{"compound": "LaCu2BiO2Te2", "space_group": "P4mm", "method": "r²SCAN", "elastic stiffness coefficient c11 [GPa]": 140.8, "elastic stiffness coefficient c12 [GPa]": 43.39, "elastic stiffness coefficient c13 [GPa]": 50.12, "elastic stiffness coefficient c33 [GPa]": 89.76, "elastic stiffness coefficient c44 [GPa]": -114.7}
{"compound": "trigonal Ti2N2Se", "space_group": "P-3m1, #164", "method": "LAK", "remark": "doubtful: it includes the strain energy of another functional's geometry", "formation energy from the elements [eV atom⁻¹]": -1.4}
{"compound": "ScSbO4", "space_group": "Cmmm", "method": "PET-OMAD-S (machine-learned potential)", "volume per atom [Å^3/atom]": 12}
{"compound": "triclinic PdSe2I6", "space_group": "P-1, #2", "system": "at 4 GPa", "method": "r2SCAN+D3(BJ)-ATM", "volume per atom [Å^3/atom]": 31}
{"compound": "orthorhombic Pt3MgO6", "space_group": "Cmmm, #65", "method": "HSEsol", "computed E_g [eV]": 1.3}
{"compound": "hexagonal CsNaS", "space_group": "P-6m2, #187", "method": "vdW-DF-cx", "formation energy from the elements [eV atom⁻¹]": -1.3}
{"compound": "trigonal RbLaSnBr6", "space_group": "P312, #149", "system": "ε_biax = +2% in the (11-20) plane", "method": "optB86b-vdW", "computed E_g [eV]": 3.1}
{"compound": "triclinic MgBi4O8", "space_group": "P-1, #2", "system": "ε_biax = -2% in the (001) plane", "method": "r²SCAN", "computed E_g [eV]": 1.2}
{"compound": "cubic CuSn2", "space_group": "Fm-3m, #225", "method": "RPA@r2SCAN", "formation energy from the elements [eV atom⁻¹]": 0.0}
{"compound": "tetragonal CsMg4As3", "space_group": "P4/mmm, #123", "method": "GGA-PBEsol", "Debye temperature from elastic constants [K]": 256.3}
{"compound": "orthorhombic Cu2PtAl3", "space_group": "Cmmm, #65", "method": "GGA-PBEsol", "Debye temperature from elastic constants [K]": 352.6}
{"compound": "trigonal LaPtI", "space_group": "P-3m1, #164", "system": "ε_biax = +2.25% in the (0001) plane", "method": "rVV10", "E_strain [meV/atom]": 6.018, "direction-averaged in-plane stress σ_ip (positive for tension) [GPa]": 1.276}